Simulation summary

According to PBE, tetragonal GaAlSb2 (P-4m2) (on the lattice of GaAlBi2) has a bulk elastic modulus of 28 GPa.
According to PBEsol, monoclinic Al2PAs (Cm) has an average volume per atom of 22 Å3/atom.